Simulation summary

Formula	Space group	expt.	Method	Result
Mn3SnC	#221	-	r2SCAN meta-GGA	crystallographic density D_x 7.13 g/cm3; energy relative to competing phases -28 meV/atom; cohesive energy E_c 4.19 eV per atom; N(E_F) 0.76 per eV per atom
Hg7Cd16RhSe16S8	#1	-	r2SCAN+rVV10	crystallographic density D_x 6.14 g/cm3; energy relative to competing phases 68 meV/atom; cohesive energy E_c 2.62 eV per atom; N(E_F) 0.00 per eV per atom
Ni2Cu3Ga8	#65	-	r2SCAN meta-GGA	crystallographic density D_x 7.63 g/cm3; energy relative to competing phases 30 meV/atom; cohesive energy E_c 3.56 eV per atom; N(E_F) 0.28 per eV per atom
SrPo	Fm-3m	density = 6.3 g/cm³ (halite type)	r2SCAN+rVV10	crystallographic density D_x 6.23 g/cm3; energy relative to competing phases -369 meV/atom; cohesive energy E_c 3.95 eV per atom